Calculated properties

r²SCAN+rVV10 predicts that Ca12Bi4N3Se in Im-3m has a states at the Fermi level per eV per atom of its element (Ca 3d) of 0.19, a states at the Fermi level per eV per atom of its element (Bi 6s) of 0.026, a states at the Fermi level per eV per atom of its element (Bi 6p) of 0.025, a states at the Fermi level per eV per atom of its element (N 2p) of 0.006 and a states at the Fermi level per eV per atom of its element (Se 4p) of 0.002.